[r2SCAN+rVV10 with HSE06 band edges] Mg₂Si(111)/ZrGeTe₄(010): hole barrier from Mg₂Si into ZrGeTe₄ = 0.188 eV, electron barrier from ZrGeTe₄ into Mg₂Si = 0.0878 eV
[r2SCAN+rVV10 with HSE06 band edges] Immm Rb2PtS2(001) on Pnma CsPbBr3(010): hole barrier from Rb₂PtS₂ into CsPbBr₃ = 0.112 eV, electron barrier from CsPbBr₃ into Rb₂PtS₂ = 0.855 eV
[r2SCAN+rVV10] Pm-3m ScRh3(100) on Fm-3m SrTe(100): shortest interfacial contact distance = 2.67 Å, potential step due to the interface dipole = 1.86 eV
[r2SCAN with hybrid band edges] amorphous LaTaO₄ deposited on 4H-SiC (remark: a learned potential made the glass; this method failed a lab check: barrier for electrons): electron barrier from 4H-SiC into LaTaO₄ = 0.462 eV